Computed values

[SevenNet-l3i5 (machine-learned potential)] CoPt3 [Pm-3m], Zn substituting for Co, 1 in 8: substitution energy = -0.94 eV
[r²SCAN] Cr3Si-type Nb3Pt, W substituting for Nb (WNb), 1 in every 24 substituted: substitution energy = 0.70 eV
[LDA] orthorhombic PbSnTe2 [Amm2], Sb substituting for Sn (SbSn), 1 in every 6 substituted (remark: doubtful: it includes the strain energy of another functional's geometry): substitution energy = 0.46 eV
[r²SCAN] Pt4AuSn [P21/m], Al substituting for Pt (next to 1 Au, 10 Pt and 1 Sn), 1 in 16: substitution energy = -2.01 eV
[r²SCAN] Sr2MgRh4As3 [C222], Au substituting for Rh (site 2 of 3), 1 in 12: substitution energy = 1.31 eV
[PET-OMat-S (machine-learned potential)] hexagonal RuCo2Ni [P-6m2], In substituting for Ru (InRu), 1 in every 9 substituted: substitution energy = 0.84 eV
[r²SCAN] Sr2Au3Zn4Al [C222], Hg substituting for Au (5-fold site), 1 in 9: substitution energy = 0.73 eV
[GGA-PBEsol] trigonal ordered Ga0.125Al0.875Sb [P3m1], Ti substituting for Al (TiAl) (site 3 of 7), 1 in every 21 substituted: substitution energy = 1.17 eV
[HSE] ramsdellite TiO2 [Pnma], Au substituting for Ti, 1 in 8: substitution energy = 11.57 eV
[HSE] double perovskite strontium aluminum tantalate, Mo substituting for Al (MoAl), 1 in every 4 substituted (remark: doubtful: it includes the strain energy of another functional's geometry): substitution energy = 4.22 eV
[GGA-PBEsol] c-trihafnium tetranitride, Cr substituting for Hf (CrHf), 1 in every 12 substituted: substitution energy = 4.53 eV
[HSE] rhombohedral TiW6 [R-3m], Hf substituting for Ti (HfTi), 1 in every 4 substituted: substitution energy = 0.71 eV
[HSE06+D3(BJ)] trigonal Zr2Sn3S10 [P-3m1], Bi substituting for Sn (BiSn) (site 2 of 2), 1 in every 9 substituted (remark: doubtful: it includes the strain energy of another functional's geometry): substitution energy = 1.73 eV
[r²SCAN+D3(BJ)-ATM] rhombohedral KClF2 [R-3m], Se substituting for Cl (SeCl), 1 in every 8 substituted: substitution energy = 0.61 eV
[GGA-PBEsol] tetragonal MgCdSi2P4 [I-4], Zn substituting for Cd (ZnCd), 1 in every 4 substituted: substitution energy = -0.20 eV
[HSE] orthorhombic Rh5Al [Cmmm], Pb substituting for Al (PbAl), 1 in every 6 substituted: substitution energy = 2.36 eV
[HSE] monoclinic In2GaTe2Se [C2], Cl substituting for Se (ClSe), 1 in every 5 substituted: substitution energy = -0.42 eV
[HSE] SrPt2GaAl [I-4m2], Pd substituting for Pt, 1 in 10: substitution energy = 0.50 eV
[HSE] cubic Ti3Ni [Pm-3n], Hf substituting for Ti (HfTi), 1 in every 24 substituted (remark: doubtful: it includes the strain energy of another functional's geometry): substitution energy = 0.34 eV
[MACE-MPA-0 (machine-learned potential)] tetragonal FeIr3 [P4/mmm], Sb substituting for Ir (SbIr) (site 2 of 2), 1 in every 24 substituted: substitution energy = 0.89 eV
[HSE] Cs4AgI3 [Cmmm], Te substituting for I (site 2 of 2), 1 in 12 (remark: doubtful: it includes the strain energy of another functional's geometry): substitution energy = 2.42 eV
[HSE] rhombohedral Mg2ScTi3S8 [R-3m], Se substituting for S (SeS) (next to 1 Mg and 3 Ti), 1 in every 16 substituted (remark: doubtful: it includes the strain energy of another functional's geometry): substitution energy = 0.32 eV
[r²SCAN] trigonal La9Al3N2 [P-3m1], Ga substituting for Al (GaAl) (site 2 of 2), 1 in every 6 substituted: substitution energy = -0.33 eV
[PET-OMAD-S (machine-learned potential)] trigonal Nb3V2C2N3 [P3m1], Ta substituting for Nb (Ta_{Nb}) (site 1 of 3), 1 in every 12 substituted: substitution energy = -0.02 eV